* InP (space group F-43m), ordered alloy with Ge substituting for 1 of 8 In atoms, F-43m In7GeP8 cell, zero net charge, (111)[11-2] shear deformation with all other strains free to relax: r²SCAN (remark: on a k-mesh that may miss the band edges) calculated band gap at 0% shear strain (highest occupied to lowest unoccupied level, zero if the dopant adds carriers) 0.00 eV, calculated band gap at 1.4% shear strain (highest occupied to lowest unoccupied level, zero if the dopant adds carriers) 0.00 eV, calculated band gap at 3.5% shear strain (highest occupied to lowest unoccupied level, zero if the dopant adds carriers) 0.00 eV, calculated band gap at 7% shear strain (highest occupied to lowest unoccupied level, zero if the dopant adds carriers) 0.00 eV, calculated band gap at 10.5% shear strain (highest occupied to lowest unoccupied level, zero if the dopant adds carriers) 0.00 eV, calculated band gap at 14% shear strain (highest occupied to lowest unoccupied level, zero if the dopant adds carriers) 0.00 eV
* GaAs (space group F-43m), ordered alloy with Te on 1 of 8 As sites, neutral Ga8As7Te cell of symmetry F-43m, in tension along [111], other stresses relaxed: HSE06 on r2SCAN geometries (remark: on a coarse k-mesh that may miss the band edges) E_LUMO − E_HOMO at the r²SCAN σ_max (0 in case of carrier doping by the impurity) 0.00 eV